DFT results

At the rev-vdW-DF2 level, the fragmentation of surface-bound PF into adsorbed F and P atoms on the Ni-terminated (100) facet of δ-Ni2Si (Miller indices for b < a < c) (remark: not checked against measurements; the surface itself rearranges) shows a reaction energy for separately adsorbed reactants and products of -0.55 eV.